Computed values

Formula, Symmetry, System, Method, Remark, Result
Sn2ZrGeSi4O16, Fmmm, -, MACE-MPA-0 (machine-learned potential), -, Debye temperature (elastic) 715.9 K
GaAlNP, P3m1, -, PBEsol, -, formation energy -0.47 eV atom⁻¹
NbPSe, C2/m, -, PBE, -, electronic density of states near the Fermi level (within about 0.4 eV) 0.490 states/eV per atom
orthorhombic MnCoSi, Pnma, "(010) facet, film 5.4 angstroms in thickness", PBEsol, -, surface energy σ 2.73 J/m²
GaAlPSb, Cm, "zinc at the aluminum position (Zn_Al), at a (10-10) biaxial strain of -1.5% (ordered structure's axes), site fraction 1/9", r2SCAN+rVV10, -, computed maximum gap around the Fermi energy 0.556 eV; computed ε(lowest unoccupied) − ε(highest occupied) 0.000 eV
SnSiO4, Cmmm, "(010) facet, film 12.9 angstroms in thickness", PBE, -, conduction band minimum below the vacuum level 5.74 eV
TaNb, P2_1/m, -, vdW-DF-C09, doubtful: it includes the strain energy of another functional's geometry, formation energy 0.00 eV atom⁻¹
GaAlO3, R3m, "sheet, 2 layers", LDA+SOC, doubtful, work function Φ 8.65 eV
In2GaAlN4, Cm, "neutral antisite indium on the gallium sublattice (In_Ga) (site 1 of 2), 32-atom supercell, referenced to the pure elements", PBE+D3, doubtful: it includes the strain energy of another functional's geometry, energy of formation 0.77 eV
KLi4NbO5, P-1, -, PBEsol, -, computed Eg 4.02 eV
Y2TeO6, R-3, "(10-11) facet, film 9.8 angstroms in thickness", HSE06@PBE, -, computed Eg 4.73 eV
LaRhGe3, Fmm2, "neutral germanium-site vacancy (V_Ge) (4-fold site), (110) biaxial strain ε = +1.2% (indexed on the ordered crystal's axes), 25 atoms per cell, elemental reference states", PBEsol, -, energy of formation 2.23 eV
MoSeTe, P6_3mc, "isolated sheet, thickness 1 layer", PBE+D3(BJ), doubtful, conduction band minimum below the vacuum level 3.39 eV
cristobalite-like germanium(IV) selenide, I-42d, "(110) facet, film 14.3 angstroms in thickness", LDA, -, conduction band minimum below the vacuum level 4.95 eV
MgZn7O8, P3m1, "neutral zinc-site vacancy (V_Zn) (site 5 of 7), 48 atoms/cell", PBEsol, -, mean radial displacement of the defect's first coordination shell (positive outward) 0.236 angstrom; maximum displacement of a host atom from its unrelaxed position 0.252 angstrom
SiGe, Pmma, "Ga substituting for Ge (next to 2 Ge and 2 Si), 1 in 16", PET-MAD-S 1.6 (machine-learned potential), -, substitution energy E_sub -0.02 eV